Calculations on rhombohedral Ac2PBr (R-3m) with anisotropic Eliashberg theory in PBEsol yield a superconducting critical temperature T_c (anisotropic Migdal–Eliashberg) of 0.0 K.
Calculations on cubic InOsSc2 (Fm-3m) with anisotropic Eliashberg theory in PBEsol yield a superconducting critical temperature T_c (anisotropic Migdal–Eliashberg) of 0.0 K.
Measurements on PtTh (Cmcm) find a superconducting temperature of 0.44 K (B_f). Calculations on CrB-type PtTh with anisotropic Eliashberg theory in PBEsol yield a superconducting critical temperature T_c (anisotropic Migdal–Eliashberg) of 0.0 K.
Calculations on tetragonal PbCdTaSb (P4/nmm) with anisotropic Eliashberg theory in PBEsol yield a superconducting critical temperature T_c (anisotropic Migdal–Eliashberg) of 2.2 K.